| formula | system | method | length of the new Ga-O bond in the product [Å] |
|---|---|---|---|
| hydroxylated α-Al2O3(0001), with 15.3 bridging OH per nm² | reaction O-H* + GaEt3 → O-GaEt2* + C2H6 (first ligand exchange), 1.37 nm² cell | r²SCAN+rVV10 | 1.87 |
| hydroxylated m-ZrO2(-111) (4.5 bridging OH nm⁻²) | reaction O-H* + GaMe3 → O-GaMe2* + CH4 (first ligand exchange), 1.33 nm² supercell | r²SCAN+rVV10 | 1.95 |